HSE06 on r2SCAN geometries run on GaN (P63mc), inversion domain boundary of Holt's type on (10-10), after sliding sideways from the ideal structure, repeated every 30 Å (remark: not checked against measurements) finished: computed decrease in band gap = 1.301 eV, valence band edge shift with respect to the perfect crystal = 1.221 eV, conduction band offset relative to the perfect crystal (positive upward) = -0.079 eV, computed energy gap Eg of the pristine crystal (no fault) = 3.214 eV
harmonic transition-state theory on optB88-vdW//rev-vdW-DF2 run on SiH2OC(CH3)(CHC(CH3)(O))* → SiHOC(CH3)(CHC(CH3)(O))* + H* on the Si-terminated PtSi(011) surface (b < a < c) (remark: the same calculation in rev-vdW-DF2 missed its lab check on barriers; an earlier saddle may be higher; no saddle was found on the path) finished: log10 kf(200 °C) in s⁻¹ = 12.9, log10 kf(300 °C) in s⁻¹ = 13.0, log10 kf(400 °C) in s⁻¹ = 13.1, log10 kb (s⁻¹ per site, unit coverages) at 300 °C = 9.1
HSE06 on r2SCAN geometries run on a-In–Ga–Zn–O with cation ratio In:Ga:Zn = 1:1:4, Zn atom (bonded to 4 O at 1.86 to 2.08 Å), quenched, defect-free, sample ID 1 (remark: such values missed their lab check; a learned potential made the glass) finished: ⁶⁷Zn quadrupolar coupling constant C_Q = -25.9 MHz
optB88-vdW//r2SCAN+rVV10 run on bare Pt(111), MoO2Cl2 adsorbed on a full inhibitor layer of trimethoxy(propyl)silane (bound by Si(nPr)(OMe)3 → SiC6H15O3* + ½ H2; 1.8 per nm²), less one molecule per cell,, 1.67 nm² cell (remark: not checked against measurements) finished: molecular adsorption energy (negative if bound) = -1.56 eV
ωB97M-V//ωB97X-D3(BJ) run on gaseous Co(acac)2, name: bis(acetylacetonato)cobalt finished: electronic energy difference E(doublet) − E(quartet) = 0.43 eV
r2SCAN run on amorphous In-Ga-Zn oxide (In:Ga:Zn = 1:3:6), Zn atom (bonded to 4 O; 3.81 Å from the defect) at an O vacancy holding two H (charge 0; as two H on metals; the missing O was bonded to 1 Ga and 3 Zn; nearest metals Zn at 2.0 Å, Zn at 2.1 Å, Ga at 2.6 Å, Zn at 2.8 Å and Zn at 3.3 Å) (remark: not checked against measurements; a learned potential made the glass; with the core hole its sign may differ) finished: initial-state zinc 1s core-electron binding energy minus its mean value in the film without defects = 0.33 eV, initial-state Zn 1s core-level shift (CLS) from the same atom's binding energy in the pristine structure = 0.53 eV
rev-vdW-DF2 run on monoclinic Mo3Al8 (C2/m) (remark: not checked against measurements) finished: temperature-dependent free energy of formation evaluated at 200 °C in the harmonic approximation = -0.287 eV per atom, temperature-dependent free energy of formation evaluated at 300 °C in the harmonic approximation = -0.281 eV per atom, temperature-dependent free energy of formation evaluated at 400 °C in the harmonic approximation = -0.275 eV per atom
scalar-relativistic Hartree-Fock run on an isolated pair of neutral Y and Bi atoms, lowest electronic state found, spin-unrestricted (remark: unlike r2SCAN's) finished: Nα − Nβ at R = 0.35 Å = 2, Nα − Nβ at R = 0.4 Å = 4, Nα − Nβ at R = 1.8 Å = 2
PBE0-D3(BJ)//ωB97X-D3(BJ) run on dissociative attachment process e + SiF2Br → Br + SiF2⁻ in the gas phase (remark: not checked against measurements) finished: 0 K thermochemical limit for the reaction = 1.67 eV
r2SCAN+rVV10 run on bare Co(0001), surface Co atom (bonded to 9 Co, and to C of the adsorbate; level with the adsorbate-free surface's top heavy atom; one of 3 alike) beside reacted SiMe3Cl (split into C2H6Si (on Co), CH3 (on Co) and Cl (on Co)), coverage 1.19 per nm² (remark: other products may be lower) finished: shortest Co-Co bond distance = 2.42 angstrom, maximum bond distance r_max(Co–Co) = 2.49 angstrom, Co–C bond length to the adsorbate = 2.16 angstrom
PBE0-D3(BJ) run on gas-phase reaction GeH3(NH2) → GeH2(NH2) + H finished: reaction enthalpy for bond cleavage at 298 K = 324.2 kJ/mol, ΔS of reaction at T = 298 K and p = 1 bar = 114 J/(mol K)
PBEsol run on hydroxylated monoclinic HfO2(-111) slab carrying 2.3 bridging and 2.3 terminal OH groups per square nanometer, band of the bend of OH bonded to two Hf (the lower in wavenumber of 2 such; 2 modes per cell) at the reacting site before the step O-H* + MoO2Cl2 → O-MoO2Cl* + HCl, cell area 1.3 nm² (remark: not checked against measurements) finished: IR intensity per cell with the field normal to the surface = 44 km/mol
optB88-vdW on rev-vdW-DF2 geometries run on adsorbate-free Ru(0001) surface, ordered monolayer of the alcohol C4H10O (R-OH → RO* + ½ H2, R = butyl) (remark: this kind of calculation missed its lab check) finished: surface coverage that minimizes the energy per molecule (out of 3.97, 4.54 and 5.29) = 3.97 molecules/nm²
LDA run on wz-GaN:Zn,Nb with 4.17% Zn and 2.08% Nb as percentages of all cation sites, unstressed, one Ga45Zn2NbN48 SQS, uniform polarity inversion across the flat-layer hexagonal state (remark: the same calculation in r2SCAN+rVV10 missed its lab check; real films switch at far lower fields) finished: forward-switching intrinsic Ec, from the steepest gradient of the energy–polarization path = 36.7 MV/cm, intrinsic coercive field from max. dE/dP along the path, backward switching = 36.8 MV/cm
ωB97X-V run on gas-phase reaction MoOCl4 + SiH(OSiH3)3 → MoH(OSi(OSiH3)3)Cl4, second reactant: a molecular model of a hydride; surface modeled: silica (remark: a species has a lower, rearranged form) finished: separation in the product of the silicon and hydrogen atoms whose bond was cleaved = 4.46 angstrom, Mayer's bond order for the ruptured silicon-hydrogen bond in the reaction product = 0.00, new Mo–H bond length in the product = 1.63 angstrom, MBO(Mo–H) for the new bond in the product = 0.87, new Si–O bond length in the product = 1.68 angstrom, MBO(Si–O) for the new bond in the product = 0.92
r2SCAN ΔSCF on r2SCAN+rVV10 geometries run on amorphous SiO2 after drying, with 1.4 free OH/nm² and exposed, strained Si centers, C atom (in C3H8N; bonded to 3 H and C) of reacted Zr(NEtMe)4 (split into C9H24N3Zr (on O and Si) and C3H8N (on Si)), surface coverage 0.69 nm⁻² (remark: not checked against measurements; one small patch, and a learned potential made the glass; the surface is metastable, as it has a lower form; other products may be lower) finished: core-level C 1s binding-energy shift (relative to C bonded to 3 H and C in gaseous Zr(NEtMe)4) = -0.30 eV, initial-state part of the C 1s shift (relative to C bonded to 3 H and C in gaseous Zr(NEtMe)4) = 0.34 eV, final-state (screening) part of the C 1s shift (relative to C bonded to 3 H and C in gaseous Zr(NEtMe)4) = -0.64 eV
ωB97M-V//ωB97X-D3(BJ) run on gaseous AlBr2, name: aluminium dibromide finished: Al 3s AO contribution to the ionized MO (vertical ionization) = 43 %, Br 4p AO contribution to the ionized MO (vertical ionization) = 32 %, Al 3p AO contribution to the ionized MO (vertical ionization) = 19 %, contribution from outside the free atoms' occupied shells to the orbital emptied by vertical ionisation = 6 %, rms radius of the hole orbital for vertical ionization = 2.0 angstrom
r2SCAN-D4//ωB97X-D3(BJ) run on gaseous InMe2Et, name: ethyldimethylindium (remark: not checked against measurements) finished: first vertical ionization energy = 8.24 eV, adiabatic IP = 7.30 eV, EA_ad = 0.38 eV, anion vertical detachment energy = 1.05 eV
HSE06 run on silicon-I, complex formed by substitutional B and an interstitial Fe atom, charge +1, spin 2, about Cs symmetry, nucleus: Si with 4 Si at 2.36 to 2.40 Å and 1 Fe at 2.87 Å, 2.87 Å from the atom with the most spin, mean of 2 alike (remark: the isotropic part lacks core polarization) finished: isotropic ²⁹Si hyperfine parameter A_iso = -6.03 MHz, A_dip(²⁹Si) (A∥ = A_iso + 2A_dip) = -0.61 MHz
RPBE run on isolated Ru atom adsorbed on Mo(110) covered by two pseudomorphic Ta overlayers (remark: the same calculation in r2SCAN+rVV10 missed its lab check on metal adatoms; the added element's arrangement is assumed) finished: Eb of the adatom relative to the free atom (negative = bound) = -6.117 eV
HSE06 run on O vacancy in a stack of amorphous HfO2 sandwiched between Ti3AlC(001) electrodes, 3-fold Hf-coordinated site in a-HfO2, 7.4 Å from the electrode's outermost plane at interface 2, 7.2×10¹³ cm⁻² (remark: one site in one model; includes a false magnetism of the electrode; not checked against measurements) finished: defect formation energy, EF set by the metal electrode, μ from the total energy of the O2 molecule = 6.11 eV, ΔE(O at this site → O interstitial inside the metal electrode), negative if downhill = 1.88 eV, energy change on transferring O from this site to a pre-existing C vacancy in the gate metal (negative if favorable) = 0.53 eV, O transfer energy from this site to the nearer interface (negative = favourable) = 0.82 eV
r2SCAN with semicore states run on InGaZnO4 with an amorphous structure, In atom (bonded to 5 O at 2.01 to 2.28 Å), quenched, defect-free, sample ID 2 (remark: such values missed their lab check, which had only other elements; a learned potential made the glass; the sign means little, as η is near 1) finished: ¹¹⁵In nuclear quadrupole coupling constant (C_Q) = -226 MHz
a collision-limit estimate on PBE0-D3(BJ) run on gas-phase reaction [Mg(SiMe3)2]2 → 2 Mg(SiMe3)2 (remark: not checked against measurements) finished: log10 of an upper bound on the high-pressure rate constant in s⁻¹ at 200 °C = 9.1, log10 of an upper bound on the high-pressure rate constant in s⁻¹ at 300 °C = 11.0, log10 of an upper bound on the high-pressure rate constant in s⁻¹ at 400 °C = 12.2
r2SCAN-D4//ωB97X-D3(BJ) run on RuS + S⁻ channel of DEA to gaseous RuS2 (remark: not checked against measurements; a ground state's spin is unsure) finished: 0 K thermochemical limit for the reaction = 1.87 eV
r2SCAN run on bixbyite indium(III) oxide, Re replacing In, Wyckoff position 24d, coordinated by 6 O at an average distance of 2.19 Å (remark: a lower state may be missing; the spin is unsure) finished: no. of unpaired electrons for defect charge +4 = 0.0, no. of unpaired electrons for defect charge +3 = 1, no. of unpaired electrons for defect charge +2 = 2, m_loc(Re), q = +3, PAW-sphere projection = 0.80 Bohr magnetons, m_loc(Re), q = +2, PAW-sphere projection = 1.60 Bohr magnetons
B2GP-PLYP-D3(BJ)//ωB97X-D3(BJ) run on process MoBr(g) + e⁻ → Mo(g) + Br⁺(g) + 2e⁻ (remark: not checked against measurements; includes a large, rough spin-orbit shift) finished: 0 K thermochemical limit for the reaction = 14.99 eV
HSE06 on r2SCAN geometries run on a-In–Ga–Zn–O with cation ratio In:Ga:Zn = 2:1:2, Zn atom (bonded to 4 O at 1.91 to 2.03 Å), quenched, defect-free, sample ID 3 (remark: such values missed their lab check; a learned potential made the glass) finished: ⁶⁷Zn quadrupolar coupling constant C_Q = 8.5 MHz
HSE06 run on θ-aluminum oxide (C2/m), N replacing O, charge +2, spin 1/2, on the O site with 3 Al at a mean 1.83 Å, about C1 symmetry, nucleus: Al with 3 O at 1.72 to 1.75 Å and 1 N at 1.91 Å, 1.91 Å from the atom with the most spin (remark: the isotropic part lacks core polarization) finished: smallest-magnitude principal component of A(²⁷Al) = -21.4 MHz, principal ²⁷Al hyperfine coupling of second-largest magnitude = -25.3 MHz, ²⁷Al principal hyperfine constant Aii (largest in magnitude) = -25.8 MHz
DLPNO-CCSD(T)/CBS//B3LYP-D4 plus ωB97M-V/SMD solvation run on process HBr + In(OH)2(SbH2)(H2O) → InBr(OH)2(H2O) + SbH3 in the aqueous phase, 1 mol dm⁻³ in pure water, undissociated forms, no explicit solvent (remark: checked against only a few measurements) finished: ΔG at 25 °C = -49.1 kJ/mol
RPBE-D3//r2SCAN+rVV10 run on aniline adsorbed on hydroxylated bixbyite Y2O3(111), with 3.1 bridging OH per nm², coverage 0.52 per nm², intact (remark: not checked against measurements; a bond of the surface opens) finished: adsorption energy (negative if bound) = -1.29 eV
r2SCAN+rVV10 run on bare Si(001)-2×1 surface with one Ga atom occupying the closest equivalent top-layer position that has no bond to the site, reaction SiH2Cl2(g) → SiHCl2* + H* (dissociative adsorption) at the two atoms of one dimer (bare Si and bare Si), 2.36 nm² surface cell (remark: not checked against measurements) finished: adsorption energy before reaction, E(adsorbed) − E(separated) = -0.58 eV, reaction energy from separated reactants to product = -2.40 eV
CCSD(T)//ωB97M-V run on the gas-phase reaction Ta(NEt)Et3 → Ta(NEt)HEt2 + C2H4 (remark: not checked against measurements; the saddle lies below the separated products) finished: ΔH‡_298K for a single step = 111.6 kJ/mol